| compound | symmetry | method | share of Rashba's pattern in the conduction edge's spins in HSE06 [%] | valley splitting of the valence edge in HSE06 [meV] | excess of the least direct gap over the band gap with spin-orbit coupling in HSE06 [eV] |
|---|---|---|---|---|---|
| Ge₇As₅ | No. 12 | HSE06 with spin-orbit coupling | 0.00 | 0.000 | 0.12 |